Computed values

Q: What does r²SCAN give for Ga2Au3Pd3Sr2 (space group C2/m, #12) (remark: doubtful: the cell and its end members may not have kept one structure)?
A: The energy relative to the composition-weighted average of SrAu3Ga and SrPd3Ga in their P4/nmm forms is -19.53 meV per atom.